Calculated properties

Within HSE06 (relaxed in HSE06), interstitial O in amorphous In-Zn oxide (In:Zn = 2:1) (at a site where it rests at charge 0 as a peroxide ion, with O bonded to In at 2.21 Å, In at 2.37 Å, and O bonded to In at 2.18 Å, In at 2.18 Å) (remark: a learned potential made the glass; not checked against measurements, and a related check on crystals missed; one site in one model; includes a lasting rearrangement of the glass) is found to have an effective correlation energy U of -1.30 eV. Within HSE06 on r2SCAN geometries, an In atom (bonded to 6 O; 2.65 Å from the defect) at an O vacancy (charge +2; the missing O was bonded to 4 In; nearest metals In at 2.2 Å, In at 2.6 Å, In at 2.7 Å, In at 2.8 Å and In at 3.6 Å) in amorphous In2O3 (remark: such values missed their lab check, which had only other elements; a learned potential made the glass; includes a lasting rearrangement of the glass) is found to have a ¹¹⁵In NQCC (C_Q) of 185 MHz. Within r²SCAN, H in an interstitial position complexed with interstitial O in baddeleyite-type HfO$_{2}$ (net spin 1 μB at charge -2 and 0 μB at charge -3, in a metastable form at charge -3) (remark: one charge is never the lowest (negative U); the pair isn't bound at some charges) is found to have a configuration coordinate displacement ΔQ for the -2/-3 transition of 9.91 amu^½ Å and a maximum atomic displacement between charge states -2 and -3 of 1.01 Å. SiC (space group P6$_{3}$mc, hexagonal) (wurtzite structure, in shear on (0001) along [2-1-10], other stresses relaxed) was studied in r²SCAN, where its strain energy at 1.4% shear strain equals 1.0 meV atom⁻¹, its strain energy at 3.5% shear strain equals 6.5 meV atom⁻¹, its strain energy at 7% shear strain equals 26.0 meV atom⁻¹, its strain energy at 10.5% shear strain equals 57.9 meV atom⁻¹, its strain energy at 14% shear strain equals 101.7 meV atom⁻¹ and its strain energy at 17.5% shear strain equals 156.2 meV atom⁻¹. Within PBEsol on HSE06 geometries, Ta replacing Zr complexed with H in an interstitial position in baddeleyite (ZrO$_{2}$) (charge +1, spin 1/2, about C1 symmetry, nucleus: Zr with 7 O at 2.05 to 2.26 Å, 3.54 Å from the atom with the most spin) (remark: this charge is never the stable one) is found to have an atomic spin population (Voronoi partitioning) of 0.012 electrons. Pt(CH$_{2}$CHCH$_{2}$)$_{2}$ on the Si-terminated PtSi(011) surface (axes b < a < c) with a precoverage of 15.8 Si per nm² (1.58 nm² cell) was studied in optB88-vdW//rev-vdW-DF2 (remark: the same calculation in rev-vdW-DF2 missed its lab check on clean surfaces; the surface itself rearranges; the search may have missed a lower arrangement of the layer), where its adsorption energy (negative values indicate binding) equals -3.15 eV. thermal ALD of CuAl on Al/Cu-terminated η2-CuAl(001) (axes b < c < a) from Cu(hfac)(cod), then Al(N(CH3)2)3, then H2 (doses: 10 Pa for 2 s then 100 Pa for 10 s then 100 Pa for 10 s, with 5 s purges, cod: 1,5-cyclooctadiene, hfac: hexafluoroacetylacetonate) was studied in a mean-field microkinetic model on rev-vdW-DF2 (worse than guessing on published processes) (remark: this model missed its lab check; the precursor already loosens a ligand as it lands; the model has no sink for the precursor's carbon, so any that stays limits growth; saturation is unsure, as dense layers rebuild the surface; no growth of CuAl, with solid C favoured; that may be false, as this functional puts deposition too far uphill; the co-reactant alone keeps depositing its own metal), where its net Al GPC at 300 °C equals 0.00 atoms/nm² and its net Cu GPC at 300 °C equals 0.011 atoms/nm². Within LAK on r2SCAN geometries, an O atom (neighbours Zn at 1.95 Å (which has 4 O), Zn at 2.06 Å (4 O), In at 2.13 Å (5 O), In at 2.26 Å (4 O); 3.2 Å from the defect) at an O vacancy holding one H (charge 0; as H on metal; the missing O was bonded to 2 In and 1 Ga; nearest metals Ga at 2.0 Å, In at 2.3 Å, In at 2.9 Å, Ga at 3.0 Å and In at 3.5 Å) in low-density amorphous structure of InGaZnO$_{4}$ at 5.24 grams per cubic centimetre (remark: not checked against measurements; a learned potential made the glass; it may ionize in a larger cell; this form is never the stable one in HSE06) is found to have a ¹⁷O Fermi contact term of -104 MHz, a principal ¹⁷O HFCC (smallest in magnitude) of -96.0 MHz, a ¹⁷O hyperfine principal value (intermediate in magnitude) of -96.0 MHz and a ¹⁷O hyperfine tensor eigenvalue of greatest magnitude of -121 MHz. Within r2SCAN+rVV10, the reaction O(surface) + 2 HF(g) → 2 F(surface) + H2O(g) on initially clean α-Al$_{2}$O$_{3}$(1-102) surface with 8.2 O atoms per nm² each replaced by 2 F (1.22 nm² cell) (remark: not checked against measurements; a rebuilt layer, which a real surface needn't reach) is found to have an integral reaction energy at this coverage, averaged from zero coverage of -2.23 eV and a coverage-averaged reaction energy, 6.6 nm⁻² → this coverage of -2.16 eV. The etch step (*Ge)GeBr3 + HCl(g) → *GeH + GeBr3Cl(g) (HCl breaking the last Ge-Ge back bond) on H-terminated Ge(111) (one H per surface Ge atom) (1.25 nm² cell) was studied in transition-state theory on HSE06-D3(BJ)//r2SCAN+rVV10 (remark: r2SCAN+rVV10 missed its lab check on barriers; a barrierless path may exist), where its decadic logarithm of the barrier-crossing frequency per vacant site in s⁻¹ from the gas at 1 Torr and 25 °C equals -33.5, its decadic logarithm of the barrier-crossing frequency per vacant site in s⁻¹ from the gas at 1 Torr and 250 °C equals -17.9, its decadic logarithm of the barrier-crossing frequency per vacant site in s⁻¹ from the gas at 1 Torr and 600 °C equals -9.4, its log₁₀[k(25 °C)/s⁻¹] for reaction from the adsorbed complex equals -28.9, its log₁₀[k(250 °C)/s⁻¹] for reaction from the adsorbed complex equals -11.5 and its log₁₀[k(600 °C)/s⁻¹] for reaction from the adsorbed complex equals -2.2. an isolated pair of neutral Lu and Ta atoms (lowest electronic state found, relative to the separate atoms) was studied in scalar-relativistic r2SCAN (remark: not checked against measurements; lacks spin-orbit coupling, which matters here), where its two-body interaction energy at 1.1 Å separation equals 152.6 eV, its two-body interaction energy at 1.2 Å separation equals 93.77 eV, its two-body interaction energy at 1.3 Å separation equals 58.31 eV, its two-body interaction energy at 1.4 Å separation equals 35.92 eV, its two-body interaction energy at 1.5 Å separation equals 21.48 eV and its two-body interaction energy at 1.6 Å separation equals 12.44 eV. A gain peak (mostly the wag of CH2 bonded to C and Si) in the infrared difference spectrum (after less before, reacting groups only, field normal to the surface, 20 cm-1 line width) of the step O-H* + O-Si(nPr)Cl2* → (O)2Si(nPr)Cl* + HCl (earlier: Si(nPr)Cl3 binds at O-H and loses Cl as HCl) on amorphous SiO$_{2}$ slab bearing 4.1 OH per square nanometer of surface (1.5 nm² cell) was studied in r2SCAN+rVV10 (remark: such values missed their lab check in r2SCAN+rVV10; one small patch, and a learned potential made the glass; the product may have lower forms), where its harmonic vibrational frequency equals 1232 cm^-1. Within RPBE on r2SCAN geometries, Rh replacing Ti in TiSi$_{2}$ (space group Cmcm, orthorhombic) (remark: not checked against measurements) is found to have a solution energy of Rh relative to bulk Rh and bulk Ti of 1.66 eV. Within PBEsol ΔSCF on r2SCAN+rVV10 geometries, a C atom (bonded to N and 2 C, and to La of the surface) of intact adsorbed aniline on La$_{2}$O$_{3}$(0001) (hexagonal phase, clean surface) (coverage 0.83 per nm²) (remark: its lab check passed, but had no case like this; a little less sure, as it converged slowly) is found to have a C 1s binding energy (referenced to the vacuum level of the adsorbate-free surface, calibrated to one measured line) of 290.94 eV. Within RPBE//rev-vdW-DF2, CH$_{3}$CH$_{2}$I(ads) → CH$_{2}$CH$_{2}$I(ads) + H(ads) on Rh(111) at a Cl precoverage of 6.0 nm⁻² (1.01 nm² cell) (remark: any barrier to entering the layer is left out) is found to have a saddle-point energy with respect to the gaseous reactant of 1.72 eV. Within r2SCAN+rVV10//rev-vdW-DF2, the reaction Ti(CH3CH(CH3)O)(CH3C(CH3)O)* → Ti(CH3CH(CH3)O)* + CH3C(CH3)O* on Si/Ti-terminated Ti5Si3(0001) (remark: the same calculation in rev-vdW-DF2 missed its lab check; run without spin, with rev-vdW-DF2's change with spin added; the program warned about an electronic state; the saddle has no imaginary mode on a rigid slab) is found to have a transition-state energy relative to the adsorbed reactant of 0.54 eV.